Computed values

compound	symmetry	method	remark	heat of formation [eV/atom]
lead gallium oxide (Pb₂Ga₂O₅)	Ima2	MACE-MPA-0+D3(BJ) (machine-learned potential)	-	-1.6
GeHf3C3Sn	Pmm2	HSE06	doubtful: it includes the strain energy of another functional's geometry	0.0
scandium yttrium nitride (ScYN₂)	P4mm	PBEsol	-	-1.9
BaSrZnF6	Imm2	PBEsol	-	-3.3
intermetallic Sr₂Au	I4/mmm	HSE06	-	-0.5
sodium lithium tin bromide (NaLiSn₂Br₆)	R3	LDA	doubtful: it includes the strain energy of another functional's geometry	-1.3
InGa₃P₂As₂	Pm	PBEsol	-	-0.3
TaNbGe	I4mm	r2SCAN	-	-0.2
intermetallic Pt₂CdCu	P4mm	r2SCAN	-	-0.1
intermetallic BaSr₂MgAg₂	I4mm	r2SCAN	-	-0.2
ordered GaP₀.₂Sb₀.₈	R3m	PET-OMAD-S (machine-learned potential)	-	-0.1
hafnium titanium silicide (HfTiSi)	Ima2	PET-OMat-S (machine-learned potential)	-	-0.7
Ga3AlN2As2	R3m	PBEsol	-	-0.2
titanium gallium carbide (Ti₆Ga₂C)	P4/mmm	HSE06	-	-0.5
TaMo₃CN	Cm	LDA	doubtful: it includes the strain energy of another functional's geometry	-0.4
zirconium aluminum germanide (ZrAlGe)	P6̄2m	LDA	doubtful: it includes the strain energy of another functional's geometry	-0.5
intermetallic AgCu₅	Pmmm	PBEsol	-	0.1
CsRbSe	P4/nmm	MS-B86bl	-	-1.1
In₄N₂PAs	P3m1	HSE06	-	0.1
Mg₂Zn₃SSe₄	Cm	PBEsol	-	-0.9
Y4AgCd	P4/mmm	r2SCAN	-	-0.2
IrRhPt10	C2/m	r2SCAN	-	0.0
Hf₃MoCN₃	Amm2	MACE-MPA-0 (machine-learned potential)	-	-1.3
zirconium molybdenum oxide (ZrMo₂O₈)	C2/m	LDA	doubtful: it includes the strain energy of another functional's geometry	-2.6
intermetallic Cu₂Sn	P3̄m1	r²SCAN+SOC	-	0.2
Cs3Ag2Br	P4/mmm	SCAN	doubtful: it includes the strain energy of another functional's geometry	-0.6
Mg₄HgSeTe₄	Imm2	PET-OMAD-S (machine-learned potential)	-	-0.7
Ca₃CdF₄Cl₄	Pm	r²SCAN+D3(BJ)	-	-3.1
Mg₂CdZnSe₂S₂	C2	PET-OMAD-S (machine-learned potential)	-	-1.0
ordered Mg₀.₅Cd₀.₅Pd	Fm3̄m	PET-OMat-S (machine-learned potential)	-	-0.6
intermetallic MoAu₂Cu	P4mm	r2SCAN	-	0.1
strontium indium oxide (SrIn₂O₄)	P2₁/m	r2SCAN	-	-2.2